DFT results

HfNBr on MoS2 / r²SCAN+rVV10 with HSE06 band edges / conduction band step from MoS2 to HfNBr: 0.149 eV